At the B2GP-PLYP-D3(BJ)//ωB97X-D3(BJ) level, the gas-phase ion-pair formation e⁻ + WOF4(NHMe2) → WF4(NHMe2)⁺ + O⁻ + e⁻ (remark: not checked against measurements) shows a 0 K thermochemical limit for the reaction of 13.22 eV. At the ωB97M-V//ωB97X-D3(BJ) level, the gas-phase ion-pair formation e⁻ + SnMe2(iPr) → SnMe2⁻ + iPr⁺ + e⁻ (remark: not checked against measurements) shows a 0 K thermochemical limit for the reaction of 7.86 eV. According to ωB97M-V//ωB97X-D3(BJ), the gas-phase dissociative electron attachment e⁻ + V(OMe)3 → V(OMe)2⁻ + OCH3 (remark: not checked against measurements) has a 0 K thermochemical limit for the reaction of 2.96 eV. At the r2SCAN-D4//ωB97X-D3(BJ) level, the gas-phase ion-pair formation e⁻ + ZrCpBr3 → ZrBr3⁺ + Cp⁻ + e⁻ (remark: not checked against measurements) shows a 0 K thermochemical limit for the reaction of 9.95 eV. According to ωB97M-V//ωB97X-D3(BJ), the SiH2(NSi2H6) + H⁺ + 2e⁻ channel in the electron ionization of gas-phase SiH3(NSi2H6) (remark: not checked against measurements) has a 0 K thermochemical limit for the reaction of 17.35 eV. At the r2SCAN-D4//ωB97X-D3(BJ) level, the gas-phase dissociative ionization e⁻ + CuCp(NH3) → CuCp + NH3⁺ + 2 e⁻ (remark: not checked against measurements) shows a 0 K thermochemical limit for the reaction of 11.60 eV. At the PBE0-D3(BJ)//ωB97X-D3(BJ) level, the gas-phase dissociative electron attachment e⁻ + Rh(MeCp)(C4H6) → Rh(C4H6)⁻ + MeCp (ligand: butadiene) (remark: not checked against measurements; a ground state's spin is unsure) shows a 0 K thermochemical limit for the reaction of 3.88 eV. At the CCSD(T)//ωB97X-D3(BJ) level, the SnBr2I⁺ + Br + 2e⁻ channel in electron ionization of gaseous SnBr3I (remark: not checked against measurements) shows a 0 K thermochemical limit for the reaction of 10.94 eV.